Simulation summary

Within TASK on r2SCAN geometries, InP (F-43m) with Te on 3.12% of the P sites (6.1×10²⁰ cm⁻³) (periodic array of neutral dopants, at the undoped r2SCAN+rVV10 lattice, no spin-orbit coupling) (remark: not checked against measurements; the sampled k-points may miss some valleys) is found to have an εF − εc for the undoped host with a jellium background at matched electron concentration of 0.738 eV.
4H-SiC (P63mc) with N on 2.08% of the C sites (1.0×10²¹ cm⁻³) (periodic array of neutral dopants, site beside 4 Si (quasi-cubic), at the undoped r2SCAN lattice, site symmetry 3m, no spin-orbit coupling) was studied in TASK on r2SCAN geometries (remark: not checked against measurements; another form is close in energy, and other methods may prefer it), where its εF − εc for the undoped host with a jellium background at matched electron concentration equals 0.382 eV.
R3m InGaZnO4 with Si substituted for 4% of the In atoms (4.9×10²⁰ cm⁻³) (Ga and Zn on separate crystal planes, periodically arranged neutral dopants, cell fixed to the undoped r2SCAN one, spin-orbit interaction omitted) was studied in LAK on r2SCAN geometries (remark: not checked against measurements), where its εF − εc for the undoped host with a jellium background at matched electron concentration equals 0.763 eV.
Within r2SCAN, beta-Ga2O3 (C2/m) containing 1.6×10²¹ tin atoms per cubic centimeter in place of 4.17% of its gallium atoms (neutral impurity under periodic boundary conditions, site surrounded by 6 O, site-symmetry group m (Cs), cell held at the undoped r2SCAN lattice, without spin-orbit coupling) (remark: not checked against measurements; the Fermi level is uncertain) is found to have a Fermi level position above the CBM of 1.346 eV.
Within TASK on r2SCAN geometries, F-43m 3C-SiC with Sb impurities filling 3.12% of the Si sites (N_Sb = 1.5×10²¹ cm⁻³) (periodic charge-neutral doping, pristine r2SCAN lattice constants, SOC not included) (remark: not checked against measurements) is found to have a Fermi level position above the CBM of 0.681 eV.
Within LAK on r2SCAN geometries, β-Ga2O3 (C2/m) with F on 1.11% of the O sites (6.3×10²⁰ cm⁻³) (periodic array of neutral dopants, site beside 3 Ga (1 of them tetrahedral), at the undoped r2SCAN lattice, site symmetry m, no spin-orbit coupling) (remark: not checked against measurements; another form is close in energy, and other methods may prefer it) is found to have an εF − εc for the undoped host with a jellium background at matched electron concentration of 0.820 eV.
R3m InGaZnO4 with 6.25% of the O atoms replaced by F (3.1×10²¹ cm⁻³) (crystal with Ga and Zn in separate layers, periodic array of neutral dopants, site beside 1 Ga and 3 Zn, at the undoped r2SCAN lattice, site symmetry 3m, no spin-orbit coupling) was studied in TASK on r2SCAN geometries (remark: not checked against measurements; another form is close in energy, and other methods may prefer it), where its Fermi level position above the CBM equals 1.904 eV.
Within LAK on r2SCAN geometries, beta-Ga2O3 (C2/m) containing 1.6×10²¹ zirconium atoms per cubic centimeter in place of 4.17% of its gallium atoms (neutral impurity under periodic boundary conditions, site surrounded by 6 O, site-symmetry group m (Cs), cell held at the undoped r2SCAN lattice, without spin-orbit coupling) (remark: not checked against measurements) is found to have an εF − εc for the undoped host with a jellium background at matched electron concentration of 1.343 eV.